Computed values

Nb2C (diniobium carbide) [P-3m1, No. 164] by PBEsol (remark: doubtful: it includes the strain energy of another functional's geometry) → formation energy per atom -0.6 eV per atom [expt.: Nb2C (phase not stated): formation enthalpy -190 kJ/mol (298 K)]